First-principles data

r2SCAN predicts that rhombohedral U8P3S4 (space group R-3m, rhombohedral) (remark: the magnetic order is undecided) has a total magnetic moment per atom of 1.6 Bohr magnetons per atom.

r2SCAN gives orthorhombic Ra2BiO4 (space group Cmmm, orthorhombic) a ΔH_f of -2.1 eV per atom.

HSE06 predicts that triclinic GaAsO3 (space group P-1, triclinic) has a theoretical VBM–CBM gap of 4.9 eV.

r2SCAN predicts that cubic V3Sn (space group Pm-3n, cubic) has a ΔH_f of -0.1 eV per atom. In experiments on it, the formation enthalpy is -66.9 kJ/mol (cubic, 298 K).

G0W0@HSE06 gives tetragonal FeCrO4 (space group I-4, tetragonal) (start: HSE06) a G₀W₀(HSE06) fundamental gap of 2.02 eV, a minimum spin-conserving direct band gap (HSE06+G0W0) of 2.02 eV, an exchange splitting of the conduction band minimum from G0W0 on top of HSE06 of 1.33 eV and a valence band edge spin splitting (HSE06+G0W0) of 1.94 eV.

HSE06 predicts that triclinic OsP3 (space group P-1, triclinic) has a theoretical direct gap E_g^dir of 2.00 eV.

r2SCAN predicts that trigonal Si7C4N4 (space group P3m1, trigonal) has a volume of 10 Å³ per atom.

r2SCAN gives monoclinic Ba2PbWO6 (space group C2/m, monoclinic) a mass density of 7.83 g/cm3, a formation energy with respect to competing phases of 62 meV per atom and an energy of cohesion of 5.74 eV per atom.

r2SCAN gives rhombohedral FeCr3S6 (space group R-3, rhombohedral) a mass density of 3.82 g/cm3, a formation energy with respect to competing phases of 43 meV per atom and an energy of cohesion of 4.17 eV per atom.

PBE predicts that La2Fe2I (space group P63/mmc) has a largest atom-resolved magnetic moment of 1.26 Bohr magnetons, a volume magnetization μ_0M of 0.18 T, an unsigned degree of spin polarisation at E_F of 1 % and an energy change from FM to the most stable non-FM ordering of 2 meV per magnetic atom.

PBE gives double perovskite Ba2LuTaO6 a mass density of 8.01 g/cm3, a formation energy with respect to competing phases of -64 meV per atom and an energy of cohesion of 6.65 eV per atom.

r2SCAN gives trigonal Co2Ni7H3 (space group P-31m, trigonal) a largest atom-resolved magnetic moment of 2.05 Bohr magnetons, a volume magnetization μ_0M of 0.84 T, an unsigned degree of spin polarisation at E_F of 71 % and an energy change from FM to the most stable non-FM ordering of 12 meV per magnetic atom.

r2SCAN+rVV10 predicts that tetragonal KBiNi2O4 (space group P4/mmm, tetragonal) has a shear elastic modulus of 65 GPa and a Young's modulus of 161 GPa.

HSE06 predicts that triclinic Ag5Cl7 (space group P1, triclinic) has a ΔH_f of -0.5 eV per atom.

r2SCAN gives tetragonal CuBeP (space group P4/nmm, tetragonal) a mass density of 4.58 g/cm3.

r2SCAN gives tetragonal GdRe2Si2 (space group I4/mmm, tetragonal) a mass density of 11.31 g/cm3, an energy of cohesion of 6.17 eV per atom and a DOS at the Fermi level of 0.70 per eV per atom.